* InV3O8 (space group P1): r²SCAN+U and HSE06 wavenumber of the most intense infrared band 415 cm^-1, integrated IR intensity (strongest peak) 2208 km/mol, total integrated IR intensity 14381 km/mol, max. polar LO freq. 1025 cm^-1
* Ca9O2F14 (space group P-3): DFT-r2SCAN wavenumber of the most intense infrared band 489 cm^-1, integrated IR intensity (strongest peak) 1026 km/mol, total integrated IR intensity 8038 km/mol, max. polar LO freq. 569 cm^-1
* FePO4·H2O (space group C2/c): r²SCAN+U and HSE06 wavenumber of the most intense infrared band 2858 cm^-1, integrated IR intensity (strongest peak) 4136 km/mol, total integrated IR intensity 13227 km/mol, max. polar LO freq. 2978 cm^-1
* VOF3 (space group P21/c): r²SCAN+rVV10 and r²SCAN wavenumber of the most intense infrared band 502 cm^-1, integrated IR intensity (strongest peak) 389 km/mol, total integrated IR intensity 1614 km/mol, max. polar LO freq. 1148 cm^-1